[DFT-HSE06] B5N4P (space group I-4), (100) surface, 6.0 Å film: electron affinity χ = 3.63 eV
[DFT-PBEsol] NaLi2CrO4 (space group I-42m), (100) surface, 7.5 Å film: surface energy = 0.68 J/m2
[HISS] VWSn (space group I4/mmm), (110) surface, 8.9 Å film: average DOS within approximately ±0.2 eV of the Fermi level = 0.346 states/eV per atom, spin polarization around the Fermi energy = -35.08 %, maximum local spin moment = 2.128 μ_B
[MS-PBEl] Mo2ReS5Te (space group Cm), sheet, 2 layers (remark: doubtful): WF = 4.51 eV